r2SCAN meta-GGA gives Ag_i in fluorite CaF2 (remark: this charge state isn't settled) a shortest Ag–F bond length, q = +3 of 2.13 Å.